Computed values

1. MgLuLi2(110) slab (Fm-3m, cubic), film thickness 12.5 Å: PBE surface energy per unit area 0.73 J m-2
2. TaNbC2(11-20) slab (R-3m, rhombohedral), film thickness 7.9 Å: r2SCAN WF 3.82 eV
3. MgSc2GeO6 (P2_1/c, monoclinic): HSE06 theoretical energy gap 6.33 eV
4. alpha-Rh2As: LDA density of states within about 0.4 eV of the Fermi energy 0.375 states/eV per atom
5. corundum-type indium oxide(10-11) slab, film thickness 9.2 Å: PBE0@PBE electron affinity (EA) 5.45 eV; vs observed: In2O3 (Ia-3): electron affinity 4.5 eV
6. indium nitride (InN), thin (110)-oriented layer, approximately 8 Å thick, with Ga on the outermost In sites: PBE+D3(BJ) WF 5.17 eV
7. Al2PAs (R3m, rhombohedral): PBE+D3 theoretical smallest valence-to-conduction band gap at the same k-point 2.096 eV
8. Li15Si4 (I-43d), neutral Si vacancy, 38-atom cell: PBE density of states within about 0.4 eV of the Fermi energy 0.194 states/eV per atom
9. TiTaAgAl3 (Amm2, orthorhombic), neutral Ti_Ta center, 36-atom cell, chemical potentials of the pure elements: SevenNet-l3i5 (machine-learned potential) E_f -0.87 eV
10. In3Al2As5 (Imm2, orthorhombic): LDA (remark: doubtful: it includes the strain energy of another functional's geometry) formation energy per atom -0.30 eV per atom
11. YScAl2N4 (R-3m, rhombohedral): PBEsol elastic stiffness c13 96.76 GPa, elastic stiffness c33 465.0 GPa, elastic stiffness c44 123.6 GPa
12. W3MoSe6Te2 (Pmm2, orthorhombic), I_Te center, on 1 of 4 sublattice sites: PBE+D3(BJ) theoretical width of the largest electronic gap close to E_F 0.580 eV, theoretical E_LUMO − E_HOMO 0.000 eV
13. TiNbO4 (I-4m2): BLYP density of states within about 0.2 eV of the Fermi energy 0.582 states/eV per atom, spin polarization around the Fermi energy 52.59 %, maximum site-projected spin moment 0.365 μB
14. SiCO4, thin (010)-oriented layer, ca. 8 Å thick, in the ordered crystal's own setting: PBE a-axis lattice constant 4.500 Å, lattice constant b 7.488 Å, average nearest-neighbor distance 1.413 Å, thickness excluding van der Waals radii 7.226 Å
15. BeSnAs2(11-20) slab (R3m, rhombohedral), film thickness 6.0 Å: BLYP+D3(BJ) ionisation energy 4.93 eV
16. Fe2CoNiB2 (Fmm2, orthorhombic): PET-OMat-S (machine-learned potential) lowest zone-centre optic mode frequency (negative when imaginary) 117.5 cm⁻¹